Calculated properties

Crystal; Symmetry; Method; K0 [GPa]
Zr2HfC; P63/mmc; PET-OMat-S (machine-learned potential); 112
PbFBr; P4/nmm; GGA-PBEsol; 48